First-principles data

Calculations on orthorhombic Zn₂Cd₂SSe₃ in Amm2 with PBEsol yield a computed width of the largest electronic gap close to EF of 0.776 eV and a computed E_gap (HOMO-LUMO) of 0.776 eV. With PBEsol, we obtain for a (0001)-oriented surface of hexagonal Rh₃Ru₄ in P6₃/m (t_film = 6.4 Å) a work function of 5.26 eV. With r²SCAN+D4, we obtain for CsRbHOCl in Cm a formation energy per atom of -1.75 eV/atom. Calculations on neutral V_Ru in tetragonal Ru₂LaSrGe₂ in P4mm (vs. pure elements, 24 atoms/cell) with PET-OMat-S (machine-learned potential) yield a formation energy of 1.32 eV. Calculations on Rh2PtIn in I4/mmm with PBEsol yield a mean density of states in a window of roughly ±0.4 eV centred on EF of 1.084 states/eV per atom. Calculations on Sc substituting for Sr in SrO2 in Cmcm (1 in 16) with TASK yield a net spin magnetization integrated over the cell of 1 μ_B and a largest local spin magnetic moment μ_spin of 0.603 μ_B. Calculations on neutral V_Mn in tetragonal Pt₂MnSc in P4/mmm (periodic cell with 32 atoms) with r²SCAN yield an average outward movement of the atoms coordinating the defect site of -0.034 Å and a maximum displacement of a host atom from its unrelaxed position of 0.186 Å. Calculations on a (112̄0)-oriented surface of hexagonal Pt₂SrSi in P6₂22 (t_film = 10.3 Å) with PBEsol yield a work function of 3.83 eV. With HSE06, we obtain for a (112̄0)-oriented surface of rhombohedral SnMgO₃ in R3c (t_film = 5.3 Å) an ionization energy of 7.42 eV. Calculations on a (10-10) film of Zr2NiZn3 (about 9 Å thick (on the ordered crystal's own axes), with Li for the outermost Zn) with r²SCAN yield a mean density of states in a window of roughly ±0.2 eV centred on EF of 0.584 states/eV per atom, a spin polarization near EF of 5.79 % and a largest local spin magnetic moment μ_spin of 0.799 μ_B. With PBEsol, we obtain for orthorhombic ZnCdO₂ in Cmc2₁ a cell volume per atom of 12.8 A^3/atom. With r²SCAN, we obtain for trigonal Sb₄Te₃SeBr₄ in P3m1 an electron effective mass of 0.23 m_e. With MACE-MPA-0 (machine-learned potential), we obtain for neutral V_Ge in tetragonal GaMnGe in I4/mmm (vs. pure elements, 30 atoms/cell) a formation energy of 1.65 eV. Calculations on Pd4Au3In2 in C2/m with HSEsol yield a cell volume per atom of 16.3 A^3/atom. Calculations on Sc2TiAs3 in I4/mmm with PBEsol yield a mean density of states in a window of roughly ±0.2 eV centred on EF of 0.414 states/eV per atom, a G_VRH of 62.36 GPa, a Hill-averaged Young's modulus of 155.7 GPa, a second-order elastic constant C11 of 179.3 GPa, a second-order elastic constant C12 of 95.44 GPa and a second-order elastic constant C13 of 32.37 GPa. With PBEsol, we obtain for hexagonal PdBaO₃ in P6₃mc a cell volume per atom of 14.8 A^3/atom. Calculations on a (110)-oriented surface of tetragonal AgRhTi₄ in P4/mmm (t_film = 8.5 Å) with vdW-DF3-opt2 yield a work function of 4.26 eV. With r²SCAN, we obtain for a (110)-oriented surface of cubic SnCuRhMg in F4̄3m (t_film = 4.4 Å) a work function of 3.73 eV. With PBEsol+DMFT, we obtain for a neutral W-on-V antisite (site 2 of 2) in TaWV2S8 in P3m1 (36-atom cell) a largest lasting magnetic moment of any d shell in the paramagnetic regime of 0.512 μ_B and a maximum short-time (τ = 0) d-shell moment of 1.825 μ_B. With r²SCAN, we obtain for Cd_In in rhombohedral InTl₂YBr₆ in R3 (1 of 4 replaced) a net spin magnetization integrated over the cell of 1 μ_B and a largest local spin magnetic moment μ_spin of 0.474 μ_B. Calculations on trigonal Al₅GaP₂As₄ in P3m1 with r²SCAN yield a computed width of the largest electronic gap close to EF of 1.674 eV and a computed E_gap (HOMO-LUMO) of 1.674 eV. Calculations on Ca_Pd in trigonal PdTe₂ in P3̄m1 (1 of 9 replaced) with PET-MAD-S 1.6 (machine-learned potential) yield a substitution energy of -0.53 eV. With PBE0, we obtain for monoclinic PbLa₂I₂ in C2/m a computed energy band gap of 1.18 eV. With HSE06+D3, we obtain for a 2D slab of monoclinic InSbS₃ in C2/m (1L nanosheet) a computed energy band gap of 1.92 eV.